We ran PBEsol on the band of the O-H stretch of hydrogen-bonded OH bonded to Hf and Si (one mode per cell) at the reacting site before the step O-HfBr3* + H → O-HfBr2* + HBr (earlier: HfBr4 binds at O-H and loses Br as HBr) on OH-terminated α-cristobalite SiO2(101) with 4.9 single Si-OH groups per nm² (1.6 nm² cell) and found that its mean length of the bonds involved in the stretch is 0.999 Å.